Relaxed structures from a DFT study of a Ga vacancy near the interface of pseudomorphic Al0.25Ga0.75N on GaN(0001)

They can include metastable forms and reference structures, such as a clean host or a free molecule. Learned potentials proposed many of the starting structures, and made any amorphous part.

A periodic cell (Al20Ga139N160, charge +4, net moment 1 μB), relaxed in r2SCAN:
319
Lattice="12.7344 0 0 0 11.0283 0 0 0 25.7721" pbc="T T T"
N 3.207 1.84 0.657
N 6.369 1.828 0.705
N 9.545 1.826 0.652
N 12.714 1.808 0.715
N 4.787 4.584 0.705
N 7.97 4.578 0.711
N -0.001 7.324 0.668
N 3.183 7.331 0.709
N 6.375 7.342 0.659
N 9.562 7.322 0.713
N 1.593 10.057 0.706
N 4.775 10.095 0.704
N 7.966 10.09 0.705
N 11.138 10.073 0.689
Ga 1.601 0.891 0.84
N 11.184 4.541 0.767
N 1.577 4.557 0.752
Ga 4.791 0.899 1.293
Ga 7.964 0.902 1.302
Ga 11.113 0.881 1.267
Ga 9.552 3.65 1.322
Ga 3.202 3.68 1.3
Ga 6.38 3.665 1.32
Ga 1.585 6.42 1.308
Ga 4.795 6.428 1.302
Ga 7.956 6.419 1.316
Ga 11.149 6.401 1.322
Ga 3.204 9.163 1.302
Ga 6.376 9.169 1.312
Ga 9.544 9.158 1.32
Ga 12.712 9.151 1.288
Ga 0.022 3.602 1.373
N 10.926 0.785 3.197
N 4.762 0.911 3.268
N 7.953 0.904 3.276
N 3.2 3.706 3.276
N 6.374 3.671 3.288
N 9.558 3.663 3.297
N 1.584 6.433 3.285
N 4.791 6.449 3.272
N 7.954 6.426 3.284
N 11.152 6.376 3.295
N 3.19 9.195 3.275
N 6.36 9.194 3.281
N 9.545 9.157 3.288
N 12.711 9.161 3.268
N 0.043 3.489 3.506
Ga 6.406 1.845 3.922
Ga 9.511 1.854 3.933
Ga 4.837 4.645 3.93
Ga 7.959 4.601 3.931
Ga 3.215 7.323 3.927
Ga 9.542 7.323 3.925
Ga 12.704 7.293 3.945
Ga 6.384 7.365 3.93
Ga 4.791 10.105 3.939
Ga 7.957 10.095 3.92
Ga 11.124 10.06 3.932
Ga 3.471 2.024 4.03
Ga 11.091 4.576 3.999
Ga 1.683 4.66 3.984
Ga 1.575 9.761 4.015
N 0.41 2.306 4.151
N 0.262 2.191 5.413
N 3.207 1.874 5.88
N 6.354 1.86 5.869
N 9.533 1.871 5.877
N 4.775 4.619 5.874
N 7.952 4.605 5.88
N 11.101 4.646 5.916
N 1.623 4.667 5.897
N 3.186 7.391 5.87
N 6.365 7.368 5.878
N 9.538 7.362 5.875
N 12.727 7.381 5.885
N 1.572 10.135 5.853
N 4.775 10.132 5.878
N 7.953 10.128 5.875
N 11.139 10.114 5.873
Ga 1.633 0.934 6.45
Ga 7.907 0.924 6.543
Ga 6.364 3.699 6.544
Ga 12.721 3.856 6.536
Ga 7.944 6.441 6.54
Ga 4.782 6.459 6.542
Ga 6.367 9.196 6.538
Ga 9.501 9.168 6.542
Ga 10.871 0.791 6.615
Ga 4.804 0.917 6.562
Ga 3.199 3.737 6.574
Ga 9.523 3.709 6.57
Ga 1.602 6.505 6.559
Ga 11.117 6.485 6.562
Ga 3.218 9.208 6.556
Ga 12.707 9.199 6.568
N 1.558 0.954 8.376
N 12.726 3.693 8.441
N 4.763 0.936 8.48
N 7.948 0.936 8.474
N 11.13 0.937 8.465
N 3.177 3.698 8.484
N 6.357 3.693 8.48
N 9.538 3.694 8.492
N 1.585 6.459 8.483
N 4.764 6.454 8.476
N 7.951 6.45 8.477
N 11.136 6.457 8.489
N 3.171 9.217 8.476
N 6.358 9.209 8.474
N 9.543 9.209 8.476
N 12.726 9.211 8.481
Ga 3.17 1.858 9.117
Ga 6.355 1.86 9.147
Ga 12.729 1.865 9.114
Ga 1.589 4.621 9.14
Ga 4.774 4.62 9.147
Ga 7.943 4.619 9.147
Ga 11.125 4.619 9.142
Ga 3.18 7.371 9.147
Ga 6.36 7.37 9.137
Ga 9.536 7.365 9.148
Ga 1.58 10.139 9.121
Ga 4.774 10.125 9.145
Ga 7.944 10.125 9.143
Ga 9.517 1.871 9.156
Ga 12.728 7.367 9.151
Ga 11.133 10.104 9.158
N 3.166 1.848 11.048
N 12.725 1.849 11.044
N 6.357 1.848 11.078
N 9.543 1.849 11.075
N 1.583 4.61 11.068
N 4.764 4.61 11.078
N 7.952 4.609 11.08
N 11.135 4.609 11.072
N 3.175 7.366 11.078
N 6.359 7.365 11.07
N 9.543 7.363 11.08
N 12.728 7.369 11.076
N 1.581 10.135 11.054
N 4.769 10.123 11.075
N 7.949 10.123 11.076
N 11.137 10.125 11.078
Ga 1.582 0.936 11.728
Ga 4.761 0.933 11.728
Ga 7.948 0.929 11.738
Ga 11.135 0.935 11.732
Ga 3.174 3.685 11.726
Ga 6.358 3.689 11.726
Ga 9.542 3.69 11.736
Ga 12.726 3.688 11.718
Ga 1.584 6.447 11.735
Ga 4.77 6.448 11.735
Ga 7.947 6.447 11.736
Ga 11.137 6.448 11.735
Ga 3.174 9.207 11.718
Ga 6.358 9.199 11.734
Ga 9.539 9.201 11.727
Ga 12.731 9.205 11.733
N 12.728 3.68 13.649
N 1.614 0.946 13.67
N 4.734 0.945 13.672
N 7.983 0.944 13.679
N 11.108 0.945 13.673
N 3.175 3.645 13.671
N 9.545 3.648 13.677
N 6.36 3.683 13.657
N 1.555 6.456 13.678
N 4.799 6.459 13.679
N 7.922 6.458 13.679
N 11.168 6.457 13.678
N 3.173 9.2 13.651
N 6.359 9.162 13.678
N 9.546 9.198 13.657
N 12.73 9.164 13.675
Al 3.176 1.845 14.289
Ga 6.359 1.845 14.303
Al 9.545 1.845 14.29
Ga 12.729 1.845 14.306
Ga 1.585 4.599 14.303
Ga 4.768 4.601 14.303
Ga 7.952 4.602 14.304
Ga 11.138 4.601 14.304
Ga 3.177 7.361 14.303
Al 6.361 7.359 14.291
Ga 9.545 7.358 14.304
Al 12.729 7.359 14.289
Ga 1.586 10.118 14.305
Ga 4.767 10.117 14.302
Ga 7.952 10.115 14.305
Ga 11.137 10.116 14.305
N 3.177 1.839 16.178
N 9.548 1.839 16.178
N 6.363 7.353 16.179
N 12.73 7.355 16.178
N 6.361 1.874 16.253
N 12.731 1.874 16.255
N 1.556 4.577 16.253
N 4.8 4.578 16.252
N 7.924 4.578 16.253
N 11.171 4.578 16.253
N 3.179 7.39 16.253
N 9.547 7.388 16.253
N 1.618 10.095 16.255
N 4.738 10.093 16.253
N 7.986 10.092 16.253
N 11.109 10.093 16.254
Ga 1.594 0.924 16.86
Ga 4.763 0.924 16.857
Ga 7.961 0.923 16.854
Ga 11.132 0.924 16.858
Ga 3.179 3.669 16.858
Al 6.363 3.677 16.851
Ga 9.547 3.67 16.855
Al 12.73 3.676 16.855
Ga 1.581 6.437 16.854
Ga 4.777 6.437 16.854
Ga 7.949 6.437 16.855
Ga 11.145 6.437 16.855
Al 3.179 9.191 16.854
Ga 6.362 9.183 16.854
Al 9.546 9.19 16.851
Ga 12.731 9.183 16.858
N 6.365 3.672 18.744
N 3.179 9.185 18.749
N 9.548 9.184 18.744
N 1.622 0.933 18.824
N 4.738 0.934 18.818
N 7.99 0.933 18.812
N 11.109 0.934 18.82
N 3.181 3.632 18.819
N 9.549 3.634 18.813
N 12.732 3.669 18.75
N 1.556 6.446 18.814
N 4.806 6.447 18.813
N 7.925 6.447 18.813
N 11.174 6.446 18.813
N -0.001 9.146 18.82
N 6.364 9.147 18.812
Al 3.182 1.833 19.414
Ga 6.367 1.841 19.402
Al 9.547 1.835 19.406
Ga 12.732 1.839 19.412
Ga 1.585 4.588 19.406
Ga 4.781 4.588 19.405
Ga 7.952 4.587 19.406
Ga 11.144 4.587 19.406
Al 6.366 7.346 19.405
Al 12.732 7.342 19.408
Ga 3.181 7.35 19.405
Ga 9.549 7.351 19.406
Ga 1.595 10.101 19.41
Ga 4.77 10.1 19.403
Ga 7.962 10.101 19.403
Ga 11.132 10.099 19.403
N 3.181 1.829 21.323
N 9.548 1.831 21.305
N 6.369 7.342 21.302
N 12.733 7.334 21.308
N 0.001 1.863 21.394
N 6.368 1.867 21.37
N 1.558 4.567 21.377
N 4.81 4.567 21.374
N 7.929 4.565 21.375
N 11.175 4.564 21.374
N 3.182 7.375 21.375
N 9.552 7.375 21.375
N 1.623 10.081 21.392
N 4.744 10.079 21.372
N 7.992 10.08 21.37
N 11.106 10.076 21.373
Ga 4.78 0.908 21.947
Ga 11.125 0.906 21.945
Ga 12.725 9.163 21.944
Ga 1.598 0.911 21.958
Ga 7.963 0.91 21.952
Ga 3.185 3.671 21.952
Al 6.371 3.666 21.959
Ga 9.552 3.662 21.961
Al 12.733 3.674 21.957
Ga 1.586 6.424 21.961
Ga 4.785 6.427 21.954
Ga 7.953 6.424 21.958
Ga 11.144 6.419 21.963
Al 3.192 9.173 21.951
Ga 6.371 9.171 21.953
Al 9.545 9.173 21.957
N 4.753 0.922 23.924
N 7.993 0.922 23.925
N 11.094 0.915 23.926
N 3.186 3.638 23.935
N 9.559 3.625 23.939
N 0.001 3.67 23.871
N 6.373 3.663 23.866
N 1.558 6.43 23.943
N 4.817 6.441 23.928
N 7.926 6.437 23.93
N 11.176 6.424 23.944
N 6.37 9.136 23.926
N 12.725 9.118 23.923
N 3.196 9.164 23.862
N 9.547 9.166 23.863
N 1.627 0.921 24
Ga 12.689 1.844 24.448
Ga 1.594 10.036 24.445
Al 3.225 1.847 24.473
Ga 6.379 1.831 24.503
Al 9.538 1.826 24.513
Ga 1.586 4.577 24.521
Ga 4.795 4.588 24.503
Ga 7.961 4.582 24.511
Ga 11.148 4.573 24.534
Ga 3.192 7.327 24.505
Al 6.375 7.34 24.518
Ga 9.549 7.334 24.512
Al 12.729 7.32 24.523
Ga 4.785 10.091 24.499
Ga 7.963 10.091 24.505
Ga 11.128 10.078 24.491

A periodic cell (Al20Ga139N160, charge +4, net moment 1 μB), relaxed in r2SCAN:
319
Lattice="12.7344 0 0 0 11.0283 0 0 0 25.7721" pbc="T T T"
N 0.018 1.808 0.715
N 3.187 1.826 0.652
N 6.363 1.827 0.705
N 9.525 1.84 0.657
N 4.762 4.578 0.711
N 7.945 4.583 0.705
N 3.17 7.322 0.713
N 6.357 7.341 0.659
N 9.549 7.331 0.709
N 12.733 7.324 0.668
N 1.594 10.073 0.689
N 4.766 10.09 0.705
N 7.957 10.094 0.704
N 11.139 10.057 0.706
Ga 11.131 0.891 0.839
N 1.548 4.541 0.768
N 11.155 4.557 0.752
Ga 1.619 0.881 1.266
Ga 4.768 0.902 1.302
Ga 7.941 0.899 1.293
Ga 3.18 3.65 1.323
Ga 6.352 3.665 1.32
Ga 9.53 3.68 1.3
Ga 1.583 6.401 1.322
Ga 4.776 6.419 1.316
Ga 7.937 6.428 1.302
Ga 11.146 6.42 1.308
Ga 0.019 9.151 1.288
Ga 3.188 9.158 1.32
Ga 6.356 9.169 1.312
Ga 9.527 9.163 1.303
Ga 12.709 3.602 1.373
N 1.806 0.785 3.196
N 4.779 0.904 3.276
N 7.97 0.911 3.268
N 3.174 3.663 3.297
N 6.357 3.67 3.288
N 9.532 3.707 3.275
N 1.579 6.376 3.295
N 4.777 6.426 3.284
N 7.941 6.449 3.272
N 11.148 6.432 3.285
N 0.021 9.161 3.268
N 3.187 9.158 3.288
N 6.372 9.194 3.281
N 9.541 9.194 3.275
N 12.689 3.488 3.506
Ga 6.325 1.845 3.922
Ga 3.221 1.854 3.933
Ga 4.773 4.602 3.931
Ga 7.894 4.645 3.929
Ga 0.028 7.293 3.945
Ga 3.19 7.323 3.925
Ga 9.516 7.322 3.927
Ga 6.348 7.365 3.93
Ga 1.608 10.06 3.932
Ga 4.776 10.095 3.92
Ga 7.941 10.105 3.939
Ga 9.259 2.025 4.03
Ga 1.641 4.576 3.999
Ga 11.048 4.66 3.984
Ga 11.157 9.76 4.015
N 12.319 2.307 4.152
N 12.47 2.19 5.414
N 3.2 1.87 5.877
N 6.378 1.86 5.869
N 9.524 1.875 5.88
N 1.631 4.647 5.917
N 4.781 4.605 5.881
N 7.957 4.62 5.874
N 11.11 4.667 5.896
N 0.005 7.381 5.885
N 3.195 7.363 5.875
N 6.367 7.368 5.878
N 9.546 7.39 5.87
N 1.593 10.114 5.873
N 4.779 10.128 5.875
N 7.957 10.132 5.878
N 11.159 10.135 5.854
Ga 11.099 0.934 6.45
Ga 4.826 0.924 6.543
Ga 6.368 3.699 6.544
Ga 0.012 3.855 6.536
Ga 4.787 6.441 6.54
Ga 7.95 6.459 6.542
Ga 3.231 9.168 6.542
Ga 6.365 9.196 6.538
Ga 1.861 0.791 6.615
Ga 7.928 0.917 6.562
Ga 3.21 3.709 6.57
Ga 9.533 3.737 6.574
Ga 1.615 6.485 6.562
Ga 11.13 6.504 6.559
Ga 0.025 9.199 6.568
Ga 9.514 9.207 6.556
N 11.174 0.954 8.376
N 0.006 3.693 8.441
N 1.602 0.937 8.465
N 4.784 0.936 8.475
N 7.969 0.936 8.48
N 3.194 3.694 8.492
N 6.375 3.693 8.48
N 9.555 3.698 8.484
N 1.596 6.457 8.489
N 4.781 6.45 8.477
N 7.968 6.454 8.476
N 11.147 6.459 8.483
N 0.006 9.211 8.481
N 3.189 9.209 8.476
N 6.374 9.209 8.474
N 9.561 9.217 8.476
Ga 0.003 1.865 9.114
Ga 6.377 1.86 9.147
Ga 9.563 1.858 9.117
Ga 1.607 4.619 9.142
Ga 4.789 4.619 9.147
Ga 7.958 4.62 9.147
Ga 11.143 4.621 9.14
Ga 3.196 7.365 9.148
Ga 6.372 7.37 9.137
Ga 9.552 7.371 9.147
Ga 4.788 10.124 9.143
Ga 7.958 10.125 9.145
Ga 11.152 10.139 9.121
Ga 3.215 1.871 9.156
Ga 0.004 7.367 9.151
Ga 1.599 10.104 9.157
N 0.007 1.849 11.044
N 9.566 1.848 11.048
N 3.19 1.849 11.075
N 6.375 1.848 11.078
N 1.597 4.609 11.072
N 4.78 4.609 11.08
N 7.968 4.61 11.078
N 11.15 4.61 11.068
N 0.004 7.369 11.076
N 3.189 7.363 11.08
N 6.373 7.365 11.07
N 9.557 7.366 11.078
N 1.596 10.126 11.077
N 4.784 10.123 11.076
N 7.963 10.123 11.075
N 11.152 10.135 11.054
Ga 1.597 0.935 11.732
Ga 4.784 0.929 11.738
Ga 7.971 0.933 11.728
Ga 11.15 0.936 11.728
Ga 0.006 3.688 11.718
Ga 3.19 3.69 11.736
Ga 6.374 3.689 11.726
Ga 9.558 3.685 11.726
Ga 1.595 6.448 11.735
Ga 4.785 6.447 11.736
Ga 7.962 6.448 11.735
Ga 11.148 6.447 11.735
Ga 0 9.205 11.733
Ga 3.193 9.202 11.727
Ga 6.373 9.199 11.734
Ga 9.558 9.207 11.718
N 0.003 3.68 13.649
N 1.624 0.945 13.673
N 4.749 0.944 13.679
N 7.998 0.945 13.672
N 11.118 0.945 13.67
N 3.186 3.648 13.677
N 9.556 3.645 13.671
N 6.372 3.683 13.657
N 1.564 6.457 13.678
N 4.81 6.459 13.679
N 7.933 6.458 13.679
N 11.177 6.456 13.678
N 0.002 9.164 13.675
N 3.186 9.198 13.657
N 6.372 9.162 13.678
N 9.558 9.2 13.651
Ga 0.004 1.845 14.306
Al 3.187 1.845 14.29
Ga 6.374 1.845 14.303
Al 9.556 1.845 14.289
Ga 1.594 4.601 14.304
Ga 4.78 4.602 14.304
Ga 7.964 4.601 14.303
Ga 11.146 4.6 14.303
Al 0.003 7.359 14.289
Ga 3.187 7.358 14.304
Al 6.372 7.359 14.291
Ga 9.555 7.361 14.303
Ga 1.595 10.117 14.305
Ga 4.779 10.115 14.305
Ga 7.965 10.117 14.302
Ga 11.146 10.118 14.305
N 3.184 1.838 16.178
N 9.555 1.839 16.178
N 0.002 7.355 16.178
N 6.37 7.353 16.178
N 0.001 1.874 16.255
N 6.371 1.874 16.253
N 1.561 4.577 16.253
N 4.808 4.578 16.252
N 7.932 4.577 16.252
N 11.176 4.577 16.253
N 3.185 7.388 16.253
N 9.554 7.39 16.253
N 1.623 10.093 16.254
N 4.746 10.092 16.253
N 7.993 10.094 16.253
N 11.114 10.094 16.255
Ga 1.6 0.924 16.858
Ga 4.771 0.923 16.854
Ga 7.969 0.924 16.857
Ga 11.138 0.924 16.86
Al 0.001 3.676 16.855
Ga 3.185 3.67 16.855
Al 6.369 3.677 16.85
Ga 9.553 3.669 16.858
Ga 1.587 6.437 16.855
Ga 4.783 6.437 16.855
Ga 7.955 6.437 16.854
Ga 11.151 6.437 16.854
Ga 0.001 9.183 16.858
Al 3.185 9.19 16.851
Ga 6.369 9.183 16.854
Al 9.553 9.191 16.854
N 6.366 3.672 18.744
N 3.183 9.184 18.744
N 9.553 9.185 18.749
N 1.623 0.934 18.82
N 4.742 0.933 18.812
N 7.994 0.934 18.818
N 11.11 0.933 18.824
N 3.183 3.634 18.813
N 9.551 3.632 18.819
N -0.001 3.669 18.75
N 1.558 6.446 18.813
N 4.807 6.447 18.813
N 7.926 6.447 18.813
N 11.176 6.446 18.814
N 6.367 9.147 18.812
N 12.733 9.146 18.82
Ga 0 1.839 19.412
Al 3.185 1.835 19.406
Ga 6.365 1.841 19.402
Al 9.551 1.833 19.414
Ga 1.588 4.587 19.406
Ga 4.779 4.587 19.406
Ga 7.951 4.587 19.405
Ga 11.147 4.588 19.406
Al 0 7.342 19.408
Al 6.366 7.346 19.405
Ga 9.551 7.35 19.405
Ga 3.183 7.351 19.406
Ga 1.599 10.099 19.403
Ga 4.77 10.101 19.403
Ga 7.962 10.1 19.403
Ga 11.137 10.1 19.41
N 3.184 1.831 21.305
N 9.552 1.828 21.323
N 0 7.334 21.308
N 6.364 7.342 21.302
N 6.364 1.867 21.37
N 12.731 1.863 21.395
N 1.557 4.564 21.374
N 4.803 4.565 21.375
N 7.922 4.566 21.374
N 11.174 4.567 21.376
N 3.18 7.375 21.375
N 9.55 7.375 21.375
N 1.626 10.077 21.373
N 4.74 10.079 21.37
N 7.987 10.079 21.372
N 11.108 10.081 21.392
Ga 1.607 0.906 21.945
Ga 7.952 0.908 21.947
Ga 0.007 9.163 21.944
Ga 4.769 0.909 21.952
Ga 11.134 0.911 21.958
Al -0.001 3.674 21.957
Ga 3.18 3.662 21.961
Al 6.361 3.666 21.959
Ga 9.547 3.671 21.952
Ga 1.588 6.419 21.963
Ga 4.779 6.424 21.958
Ga 7.946 6.427 21.954
Ga 11.146 6.424 21.961
Al 3.187 9.173 21.957
Ga 6.361 9.171 21.953
Al 9.54 9.172 21.952
N 1.638 0.915 23.926
N 4.739 0.921 23.925
N 7.979 0.922 23.924
N 3.172 3.625 23.939
N 9.546 3.638 23.935
N 6.358 3.662 23.866
N 12.731 3.67 23.871
N 1.556 6.424 23.944
N 4.805 6.437 23.93
N 7.915 6.441 23.928
N 11.174 6.43 23.943
N 0.007 9.118 23.923
N 6.362 9.136 23.926
N 3.185 9.166 23.863
N 9.535 9.164 23.862
N 11.105 0.921 24
Ga 0.043 1.844 24.448
Ga 11.138 10.035 24.446
Al 3.194 1.826 24.513
Ga 6.353 1.831 24.503
Al 9.507 1.847 24.473
Ga 1.584 4.573 24.534
Ga 4.771 4.582 24.511
Ga 7.937 4.588 24.503
Ga 11.145 4.577 24.521
Al 0.003 7.32 24.523
Ga 3.183 7.334 24.512
Al 6.357 7.34 24.518
Ga 9.54 7.327 24.505
Ga 1.603 10.078 24.491
Ga 4.769 10.091 24.505
Ga 7.947 10.09 24.499

A periodic cell (Al20Ga139N160, net moment 1 μB), relaxed in r2SCAN:
319
Lattice="12.7344 0 0 0 11.0283 0 0 0 25.7721" pbc="T T T"
N -0.001 1.837 0.701
N 3.183 1.841 0.658
N 6.366 1.84 0.713
N 9.549 1.841 0.657
N 1.592 4.589 0.704
N 4.777 4.596 0.712
N 7.956 4.595 0.712
N 11.14 4.589 0.704
N -0.001 7.345 0.668
N 3.181 7.353 0.714
N 6.366 7.354 0.668
N 9.552 7.353 0.714
N 1.589 10.104 0.703
N 4.771 10.11 0.715
N 7.962 10.109 0.715
N 11.144 10.104 0.702
Ga 1.586 0.925 1.336
Ga 4.763 0.925 1.338
Ga 7.968 0.925 1.337
Ga 11.146 0.925 1.33
Ga -0.001 3.659 1.347
Ga 3.182 3.668 1.333
Ga 6.366 3.676 1.347
Ga 9.55 3.669 1.333
Ga 1.585 6.427 1.338
Ga 4.779 6.438 1.336
Ga 7.953 6.437 1.336
Ga 11.147 6.427 1.338
Ga -0.001 9.18 1.333
Ga 6.366 9.188 1.337
Ga 9.556 9.192 1.349
Ga 3.177 9.193 1.35
N 1.727 0.841 3.238
N 10.995 0.836 3.234
N 12.732 3.83 3.248
N 4.777 0.926 3.296
N 7.954 0.925 3.296
N 3.193 3.679 3.293
N 6.366 3.68 3.301
N 9.538 3.679 3.293
N 1.597 6.433 3.297
N 4.78 6.436 3.294
N 7.952 6.436 3.294
N 11.136 6.431 3.297
N -0.001 9.172 3.293
N 3.184 9.184 3.303
N 6.366 9.193 3.295
N 9.549 9.183 3.303
Ga 6.364 1.844 3.931
Ga 3.175 1.854 3.939
Ga 9.551 1.856 3.941
Ga 1.605 4.581 3.937
Ga 4.777 4.599 3.931
Ga 7.953 4.6 3.931
Ga 11.126 4.58 3.939
Ga -0.001 7.338 3.932
Ga 3.186 7.349 3.931
Ga 9.545 7.348 3.931
Ga 6.366 7.358 3.933
Ga 1.573 10.105 3.935
Ga 4.771 10.115 3.927
Ga 7.961 10.114 3.927
Ga 11.16 10.099 3.936
N 3.19 1.843 5.892
N 6.366 1.842 5.888
N 9.541 1.843 5.893
N 1.599 4.6 5.891
N 4.774 4.596 5.889
N 7.957 4.596 5.89
N 11.132 4.6 5.892
N -0.001 7.35 5.891
N 3.187 7.351 5.888
N 6.366 7.353 5.889
N 9.545 7.35 5.888
N 1.591 10.099 5.89
N 4.775 10.111 5.886
N 7.957 10.111 5.887
N 11.141 10.099 5.89
N 12.733 1.839 6.159
Ga 1.634 0.893 6.525
Ga 4.781 0.919 6.524
Ga 7.95 0.919 6.524
Ga 11.097 0.893 6.525
Ga 3.185 3.678 6.532
Ga 6.366 3.678 6.527
Ga 9.546 3.678 6.533
Ga 12.733 3.728 6.527
Ga 1.595 6.439 6.525
Ga 4.776 6.433 6.526
Ga 7.955 6.433 6.526
Ga 11.137 6.44 6.525
Ga -0.001 9.187 6.53
Ga 3.189 9.185 6.523
Ga 6.366 9.192 6.522
Ga 9.543 9.185 6.524
N 1.599 0.914 8.488
N 4.776 0.919 8.48
N 7.956 0.919 8.48
N 11.133 0.914 8.488
N 3.183 3.677 8.485
N 6.366 3.676 8.484
N 9.548 3.677 8.485
N 12.733 3.687 8.492
N 1.592 6.435 8.481
N 4.775 6.433 8.481
N 7.957 6.433 8.481
N 11.139 6.435 8.481
N 3.184 9.189 8.481
N 6.366 9.191 8.478
N 9.548 9.189 8.482
N 12.733 9.189 8.483
Ga 3.188 1.84 9.12
Ga 6.366 1.837 9.119
Ga 9.543 1.84 9.12
Ga 12.733 1.837 9.111
Ga 1.597 4.6 9.123
Ga 4.775 4.597 9.12
Ga 7.957 4.597 9.121
Ga 11.135 4.6 9.123
Ga -0.001 7.35 9.117
Ga 3.184 7.351 9.119
Ga 6.366 7.354 9.116
Ga 9.547 7.351 9.119
Ga 1.591 10.104 9.122
Ga 4.776 10.11 9.117
Ga 7.955 10.11 9.118
Ga 11.141 10.103 9.122
N -0.001 1.835 11.068
N 3.183 1.838 11.071
N 6.366 1.835 11.074
N 9.549 1.838 11.071
N 1.594 4.597 11.076
N 4.772 4.597 11.075
N 7.96 4.597 11.075
N 11.138 4.597 11.076
N 3.183 7.35 11.074
N 9.549 7.35 11.074
N -0.001 7.351 11.069
N 6.366 7.353 11.068
N 1.589 10.109 11.075
N 4.777 10.111 11.073
N 7.955 10.111 11.073
N 11.143 10.109 11.075
Ga 1.591 0.92 11.712
Ga 4.773 0.919 11.714
Ga 7.958 0.919 11.714
Ga 11.14 0.92 11.712
Ga 3.183 3.675 11.715
Ga 6.366 3.676 11.703
Ga 9.548 3.675 11.715
Ga 12.733 3.675 11.701
Ga 1.589 6.435 11.714
Ga 4.776 6.434 11.713
Ga 7.955 6.434 11.714
Ga 11.142 6.435 11.715
Ga 3.184 9.19 11.703
Ga 6.366 9.188 11.713
Ga 9.548 9.19 11.703
Ga 12.733 9.187 11.714
N 6.366 3.676 13.649
N 12.733 3.676 13.647
N 3.182 9.19 13.648
N 9.549 9.19 13.648
N 1.621 0.937 13.67
N 4.743 0.936 13.672
N 7.989 0.937 13.672
N 11.11 0.937 13.671
N 3.182 3.64 13.672
N 9.549 3.64 13.672
N 1.56 6.451 13.672
N 4.805 6.451 13.672
N 7.926 6.451 13.672
N 11.172 6.451 13.672
N 6.366 9.154 13.671
N 12.733 9.154 13.672
Ga -0.001 1.838 14.289
Al 3.182 1.838 14.276
Ga 6.366 1.838 14.29
Al 9.55 1.838 14.276
Ga 1.59 4.594 14.289
Ga 4.775 4.595 14.29
Ga 7.957 4.595 14.29
Ga 11.142 4.595 14.289
Al -0.001 7.352 14.277
Ga 3.183 7.352 14.289
Al 6.366 7.352 14.276
Ga 9.549 7.352 14.29
Ga 1.591 10.109 14.289
Ga 4.774 10.109 14.289
Ga 7.958 10.109 14.289
Ga 11.141 10.109 14.289
N 3.183 1.837 16.168
N 9.55 1.837 16.169
N -0.001 1.873 16.243
N 6.366 1.873 16.244
N 1.56 4.577 16.244
N 4.805 4.577 16.244
N 7.927 4.577 16.244
N 11.172 4.577 16.244
N -0.001 7.352 16.169
N 3.183 7.388 16.244
N 6.366 7.352 16.169
N 9.549 7.388 16.244
N 1.622 10.091 16.243
N 4.743 10.091 16.244
N 7.989 10.091 16.244
N 11.11 10.091 16.243
Ga 1.597 0.922 16.849
Ga 4.768 0.922 16.849
Ga 7.964 0.922 16.849
Ga 11.135 0.922 16.849
Ga 3.182 3.668 16.849
Al 6.366 3.676 16.845
Ga 9.549 3.668 16.849
Al 12.733 3.676 16.844
Ga 1.585 6.436 16.849
Ga 4.78 6.437 16.85
Ga 7.951 6.436 16.85
Ga 11.147 6.436 16.849
Al 3.182 9.19 16.845
Ga 6.366 9.182 16.85
Al 9.549 9.19 16.845
Ga 12.733 9.183 16.849
N 6.366 3.675 18.735
N 12.733 3.676 18.734
N 3.183 9.189 18.735
N 9.549 9.189 18.735
N 1.624 0.937 18.804
N 4.741 0.937 18.804
N 7.99 0.937 18.804
N 11.108 0.937 18.804
N 3.183 3.637 18.804
N 9.549 3.637 18.804
N 1.558 6.452 18.804
N 4.808 6.452 18.805
N 7.924 6.452 18.805
N 11.174 6.452 18.804
N 6.366 9.151 18.805
N 12.733 9.151 18.804
Ga -0.001 1.844 19.409
Al 3.183 1.837 19.408
Ga 6.366 1.844 19.41
Al 9.549 1.837 19.408
Ga 1.585 4.591 19.409
Ga 4.78 4.591 19.41
Ga 7.952 4.591 19.41
Ga 11.147 4.591 19.409
Al -0.001 7.351 19.408
Ga 3.183 7.358 19.41
Al 6.366 7.352 19.41
Ga 9.549 7.358 19.41
Ga 1.597 10.105 19.41
Ga 4.769 10.105 19.411
Ga 7.963 10.105 19.411
Ga 11.135 10.105 19.41
N 3.183 1.837 21.296
N 9.549 1.837 21.296
N -0.001 7.35 21.295
N 6.366 7.352 21.298
N -0.001 1.875 21.364
N 6.366 1.876 21.367
N 1.558 4.575 21.365
N 4.808 4.576 21.366
N 7.924 4.576 21.366
N 11.174 4.576 21.365
N 3.183 7.389 21.367
N 9.549 7.389 21.367
N 1.624 10.089 21.365
N 4.742 10.089 21.367
N 7.99 10.089 21.367
N 11.108 10.088 21.365
Ga 1.598 0.922 21.969
Ga 4.768 0.922 21.972
Ga 7.964 0.922 21.972
Ga 11.134 0.921 21.969
Ga 3.183 3.668 21.97
Al 6.366 3.676 21.973
Ga 9.549 3.668 21.969
Al 12.733 3.676 21.97
Ga 1.584 6.436 21.971
Ga 4.781 6.437 21.973
Ga 7.951 6.436 21.973
Ga 11.148 6.436 21.971
Ga -0.001 9.18 21.97
Al 3.183 9.189 21.973
Ga 6.366 9.182 21.974
Al 9.549 9.189 21.973
N 1.626 0.937 23.923
N 4.74 0.938 23.927
N 7.992 0.938 23.927
N 11.106 0.937 23.923
N 3.184 3.636 23.923
N 9.548 3.636 23.923
N 6.366 3.675 23.865
N 12.733 3.675 23.86
N 1.556 6.452 23.927
N 4.809 6.453 23.929
N 7.923 6.453 23.929
N 11.176 6.452 23.927
N -0.001 9.146 23.923
N 3.183 9.189 23.864
N 6.366 9.15 23.93
N 9.548 9.188 23.864
Ga -0.001 1.841 24.522
Al 3.183 1.838 24.536
Ga 6.366 1.842 24.533
Al 9.549 1.838 24.535
Ga 1.588 4.591 24.528
Ga 4.778 4.592 24.531
Ga 7.954 4.592 24.531
Ga 11.144 4.591 24.528
Al -0.001 7.349 24.541
Ga 3.182 7.356 24.533
Al 6.366 7.353 24.541
Ga 9.55 7.356 24.533
Ga 1.593 10.105 24.527
Ga 4.769 10.107 24.534
Ga 7.963 10.107 24.533
Ga 11.139 10.104 24.527
